Computed values

Task: estimate the DFT (r2SCAN) result for YP$_3$O$_9$ (Cc).
Answer: electronic dielectric permittivity ε$_{el}$ (r2SCAN meta-GGA) 2.43

Q: What does DFT (r2SCAN) give for AgZn2InS4 (I-42m)?
A: The electronic dielectric permittivity ε$_{el}$ (r2SCAN meta-GGA) is 6.00.

Q: What does DFT (r2SCAN) give for ScSb3Te6 (R-3m)?
A: The electronic dielectric permittivity ε$_{el}$ (r2SCAN meta-GGA) is 21.27.

Task: estimate the DFT (r2SCAN) result for AlHF$_2$ (C2/c).
Answer: electronic dielectric permittivity ε$_{el}$ (r2SCAN meta-GGA) 2.25

Task: estimate the DFT (r2SCAN) result for TmOCl (R$\bar{3}$m).
Answer: electronic dielectric permittivity ε$_{el}$ (r2SCAN meta-GGA) 3.38

Q: What does DFT (r2SCAN) give for Y6WO12 (R-3)?
A: The electronic dielectric permittivity ε$_{el}$ (r2SCAN meta-GGA) is 4.21.

Q: What does DFT (r2SCAN) give for SnHf$_4$Sr$_{23}$O$_{32}$ (Cmmm)?
A: The electronic dielectric permittivity ε$_{el}$ (r2SCAN meta-GGA) is 3.51.

Task: estimate the DFT (r2SCAN) result for Ag3PrTe3 (R-3, no. 148).
Answer: electronic dielectric permittivity ε$_{el}$ (r2SCAN meta-GGA) 10.25

Task: estimate the DFT (r2SCAN) result for HgK$_6$Se$_4$ (P6$_3$mc).
Answer: electronic dielectric permittivity ε$_{el}$ (r2SCAN meta-GGA) 3.86

Q: What does DFT (r2SCAN) give for Sn$_3$GeO$_8$ (Immm)?
A: The electronic dielectric permittivity ε$_{el}$ (r2SCAN meta-GGA) is 4.15.

Q: What does DFT (r2SCAN) give for Fe2TiSi (Fm-3m)?
A: The electronic dielectric permittivity ε$_{el}$ (r2SCAN meta-GGA) is 25.49.

Q: What does DFT (r2SCAN) give for Al$_5$C$_3$N (P6$_3$/mmc)?
A: The electronic dielectric permittivity ε$_{el}$ (r2SCAN meta-GGA) is 6.52.

Task: estimate the DFT (r2SCAN) result for MoTeSe (Pnma).
Answer: electronic dielectric permittivity ε$_{el}$ (r2SCAN meta-GGA) 14.10

Q: What does DFT (r2SCAN) give for InK$_3$P$_2$ (Ibam)?
A: The electronic dielectric permittivity ε$_{el}$ (r2SCAN meta-GGA) is 5.77.

Q: What does DFT (r2SCAN) give for MgCd7Te8 (F-43m)?
A: The electronic dielectric permittivity ε$_{el}$ (r2SCAN meta-GGA) is 7.08.

Q: What does DFT (r2SCAN) give for LaSI (Pbca)?
A: The electronic dielectric permittivity ε$_{el}$ (r2SCAN meta-GGA) is 5.53.